compound	space group	theory	mean distance from the Se site to its first shell of neighbours [Å]
Cd2Pd2PtSe8	#12	r2SCAN meta-GGA	2.609